ZnSiSe2 (No. 62) | r²SCAN+rVV10 | shear elastic modulus: 20 GPa | elastic modulus (E): 51 GPa
Y4Si9 (P-6), (0001) surface | r²SCAN+rVV10 | work function φ: 4.63 eV
LiVO2 (lithium vanadium oxide) (No. 12), H interstitial defect | r²SCAN+U | binding energy of a single interstitial H atom: -1.13 eV | V(host + one H atom) − V(host): 3.3 Å³ | change in total magnetic moment of the cell on adding one H atom: 1 μB
K3Sr2Ca2Bi3F20 (No. 38) | DFT-r2SCAN | V/N: 15.6 Å3/atom